compound	symmetry	case	functional	remark	result
a-InGaZnO4	-	O atom (bonded to 1 In, 1 Ga and 1 Zn; 2.46 Å from the defect) at interstitial H (charge -1; as H on metal; nearest metals Ga at 1.5 Å, Zn at 2.3 Å, Ga at 2.5 Å, Ga at 2.9 Å and Zn at 3.0 Å)	DFT-r2SCAN	not checked against measurements; a learned potential made the glass; the structure isn't a minimum in HSE06; usually not the lowest form at this charge; without the cell's charged background, about 0.2 eV higher per unit of positive charge; with the core hole its sign may differ	initial-state O 1s core-level binding energy shift relative to the O average in the defect-free film 0.05 eV; initial-state contribution to the O 1s binding energy shift, referenced to the same atom with no defect present 0.14 eV
Σ3 (110)/(114)[1-10] asymmetric tilt grain boundary in fluorite CoSi2	-	-	RPBE	not checked against measurements; may include another fault beside the boundary; a lower structure may exist; may not be converged; may depend on the cell's size	W_sep (work of separation) 2.43 J/m2
dysprosium(III) oxide	#206	Al incorporated on the Dy sublattice, 8a site, CN = 6 (O), d_avg = 2.28 Å	DFT-HSE06	a charge may not be stable; the carriers may be the host's own; the host's gap may be too narrow; 4f levels left out	(4+/3+) charge transition level above the VBM 0.21 eV; (4+/3+) charge transition level below the CBM 5.26 eV; (3+/2+) charge transition level above the VBM 0.28 eV; (3+/2+) charge transition level below the CBM 5.20 eV
F-43m GaAs host with silicon incorporated at 3.12% of the arsenic lattice positions (6.9×10²⁰ cm⁻³)	-	without spin-orbit coupling, periodic arrangement of neutral dopant atoms, undoped bulk r2SCAN cell dimensions	DFT-r2SCAN	not checked against measurements	E_VBM − EF of the pure host at equal hole concentration with a homogeneous compensating background charge 0.224 eV
one phosphorus atom replacing a host atom 1.7 Å beneath the (100) face of ferromagnetic nickel	-	-	BEEF-vdW on rescaled rev-vdW-DF2 geometries	the same calculation in rev-vdW-DF2 missed its lab check on pure metals	substitution energy of P for Ni (P referenced to gas-phase PH3 minus 3/2 H2, Ni to ferromagnetic bulk Ni) -1.05 eV; segregation energy E_seg with respect to the same type of site at a depth of 5.2 Å (negative if this site is favoured) 0.00 eV
gas-phase reaction MoF5 → MoF4 + F	-	-	a collision-limit estimate on PBE0-D3(BJ) with Lindemann falloff	not checked against measurements	log10 of the upper limit to the rate constant in s⁻¹ at 300 °C in 100 Pa of N2 -17.8
gas-phase dissociative electron attachment e⁻ + ZrCp(NH2) → Zr(NH2) + Cp⁻	-	-	r2SCAN-D4//ωB97X-D3(BJ)	not checked against measurements; a ground state's spin is unsure	thermochemical onset at 0 K 2.87 eV
Ca-doped polar orthorhombic HfO2 (Pca2₁) with Ca on 3.12% of cation sites and charge-compensating vacancies on 1.56% of O sites	-	(111)-oriented film at +3% biaxial strain, single Hf31CaO63 special quasirandom structure	HSE06 on r2SCAN+rVV10 geometries	not checked against measurements	calculated band gap (counting any defect levels) 5.29 eV
amorphous phase of In-Ga-Zn-O with 1:3:2 cation stoichiometry	-	Ga atom (bonded to 4 O at 1.82 to 1.89 Å) (the lower in coupling of 2 such), undefected host, quenched structure no. 2	r2SCAN with semicore states	such values missed their lab check; a learned potential made the glass; the sign means little, as η is near 1	⁷¹Ga quadrupolar coupling constant C_Q 10.6 MHz
α-cristobalite SiO2(101) surface with 4.9 single silanol groups per nm²	-	Si atom (in C4H12NO3Si; bonded to N and 2 C, and to O of the surface) of the adsorbed product of the step O-SiMe2(NMe2)* + O3 → O-SiMe(NMe2)(CH2-OOOH)* (earlier: SiMe2(NMe2)2 binds at O-H and loses NMe2 as HNMe2), at a coverage of 0.61/nm²	r2SCAN ΔSCF on r2SCAN+rVV10 geometries	its lab check passed, but had no case like this; the product may have lower forms	Si 2p3/2 core ionization energy (relative to the vacuum level of the surface with no adsorbate, calibrated using one experimental peak) 107.20 eV; Si 2p3/2 BE shift from the substrate signal -1.45 eV; Si 2p3/2 core-level shift excluding final-state screening, relative to the same line of the substrate -1.05 eV; final-state (screening) contribution to the Si 2p3/2 binding energy shift from the substrate line -0.40 eV
amorphous silicon nitride with 20 at.% incorporated H (SiN:H, simulated as Si44N62H26)	-	one NH3 molecule	transition-state theory on r2SCAN on r2SCAN+rVV10 geometries	not checked against measurements; the glass is a bond-switching model; may hold only below about 10^0 Pa; for the intact gas, which may also react with the glass; uncertain by an order of magnitude or more; a real film may be far more permeable; in some cells a lower path may be missing	log₁₀[P/(mol m⁻¹ s⁻¹ Pa⁻¹)] for the dilute gas at 25 °C, 5-cell median -52.1
gaseous Mo(MeCp)(CO)2(NO)⁻	-	doublet, anion of: dicarbonyl(methylcyclopentadienyl)(nitrosyl)molybdenum	ωB97X-D3(BJ)	-	Mo partial atomic charge (Hirshfeld) 0.32 e; Hirshfeld charge of the methylcyclopentadienyl group -0.34 e; q_Hirshfeld per CO ligand -0.29 e; Hirshfeld charge on the nitrosyl ligand -0.39 e; Mo Hirshfeld spin population -0.05; Hirshfeld spin population (Nα − Nβ) of the CpMe moiety 0.04
zinc-blende ZnSe	F-43m	interstitial H, charge +1, C3v symmetry, local vibrational mode: the highest of 2, mainly a stretch of Se-H	DFT-r2SCAN	-	harm. freq. 2317 cm-1; harmonic wavenumber for a supercell of 64 lattice sites with single-k-point sampling 2331 cm-1; wavenumber ν̃ in the harmonic approximation for ²H on the defect's H site 1649 cm-1
interstitial hydrogen in amorphous gallium zinc oxide (Ga:Zn = 2:1)	-	realization no. 8 of the 168-atom cell	DD-PBE0 + transition-state theory with r2SCAN prefactors	a learned potential made the glass; the activation energy is too high, to judge by measurements	common logarithm of the defect's diffusion coefficient in cm² s⁻¹, charge state +1, 100 °C -18.5; common logarithm of the defect's diffusion coefficient in cm² s⁻¹, charge state +1, 200 °C -15.0; common logarithm of the defect's diffusion coefficient in cm² s⁻¹, charge state +1, 300 °C -12.7; common logarithm of the defect's diffusion coefficient in cm² s⁻¹, charge state +1, 400 °C -11.1
amorphous Ta2O5 with 4.7 OH/nm²	-	reaction O-H* + HfCp2Cl2 → O-Hf(C5H5)2Cl* + HCl (HfCp2Cl2 = dichlorobis(cyclopentadienyl)hafnium), 1.27 nm² surface unit cell	r2SCAN+rVV10	not checked against measurements; one patch of a glass that a learned potential made; the slab has a lower form	reaction energy with the products still adsorbed, referenced to the separated reactants -0.94 eV; reaction energy between isolated reactants and isolated products -0.52 eV; reaction energy between isolated reactants and isolated products, surface annealed -0.64 eV; desorption energy of the gaseous by-product 0.42 eV
gas-phase dissociative electron attachment e⁻ + Sn(CH2tBu)Cl3 → Sn(CH2tBu)Cl2⁻ + Cl	-	-	ωB97M-V//ωB97X-D3(BJ)	not checked against measurements	thermochemical onset at 0 K 0.69 eV
IrAl	#221	Sc substituting for Al at the (110) antiphase boundary, displacement vector 1/2[1-11], after lateral displacement from the ideal structure	PBEsol on r2SCAN geometries	not checked against measurements	ΔE_seg (site adjacent to the fault plane, nearest position, negative = segregation favored) 0.117 eV
reaction 2 Ru(acac)3(g) + 21/2 [AlH(CH3)2]2(g) → Ru2Al3(s) + 4 AlH2(acac)(g) + 14 Al(CH3)3(g) + 2 Hacac(g) + 11/2 H2(g)	-	Hacac: acetylacetone (enol), acac: acetylacetonate	rev-vdW-DF2	this method missed its lab check, putting depositions too far uphill	reaction energy without zero-point or thermal corrections -3.19 eV; reaction free energy at 200 °C with each gas at 1 bar -13.64 eV; reaction free energy at 300 °C with each gas at 1 bar -15.64 eV; reaction free energy at 400 °C with each gas at 1 bar -17.63 eV
amorphous In-Ga oxide (In:Ga = 1:2)	-	Ga atom (neighbours O at 1.80, 1.86, 1.87 and 1.87 Å; nearest metal Ga at 3.13 Å; 4.53 Å from the defect) at an O vacancy (charge +1; the missing O was bonded to 3 Ga; nearest metals Ga at 1.8 Å, Ga at 2.3 Å, Ga at 2.7 Å, Ga at 2.9 Å and Ga at 3.0 Å)	DFT-r2SCAN	a learned potential made the glass; it may ionize in a larger cell; this form is never the stable one in HSE06	spin-up minus spin-down s-electron count in the atomic PAW sphere 0.006 electrons; p component of the local spin magnetization in the PAW sphere 0.004 electrons; d-projected spin population within the atomic PAW sphere 0.001 electrons
HfO2:Ce (Pca2₁, Ce on 6.25% of cation sites)	-	(111) film with εxx = εyy = -1% in the film plane, one quasirandom Hf30Ce2O64 supercell, monodomain, index 1 for the long axis, index 3 for the polarization direction relative to fluorite	DFT-r2SCAN	not checked against measurements	piezoelectric strain coefficient d33,f of a clamped thin film, normal to the film plane -2.94 pm/V
gas-phase dissociative electron attachment e⁻ + GeCl3(OtBu) → GeCl2(OtBu)⁻ + Cl	-	-	r2SCAN-D4//ωB97X-D3(BJ)	not checked against measurements	thermochemical onset at 0 K 0.49 eV
monoclinic Hf0.5Zr0.5O2 of space group P21/c doped with Al (12.5% of cation sites) and Ge (6.25% of cation sites), compensated by vacancies on 3.12% of O sites	-	stress-free, Hf13Zr13Al4Ge2O62 SQS supercell, one configuration	DFT (LDA)	not checked against measurements	tr(ε∞)/3 4.85
diamond cubic elemental silicon	-	substitutional S impurity adjacent to interstitial F, most stable geometry for each charge state	DFT-HSE06	it may have changed its form; a charge isn't stable at this strain	E_f(ε) − E_f(0) for charge state q = 0, biaxial strain ε = -2% in the (001) plane, most favorable orientation 40 meV; E_f(ε) − E_f(0) for charge state q = 0, biaxial strain ε = +2% in the (001) plane, most favorable orientation -273 meV; E_form(ε = +1%) − E_form(ε = 0), uniaxial σ ∥ [110], q = 0, lowest-energy orientation -114 meV
bare WC(0001), ending in W	-	reaction Hf(NMe2)4 → Hf(NMe2)3* + NMe2* (Hf(NMe2)4 = tetrakis(dimethylamido)hafnium), 0.88 nm² cell	RPBE//r2SCAN+rVV10	not checked against measurements	reaction energy with the products still adsorbed, referenced to the separated reactants 0.54 eV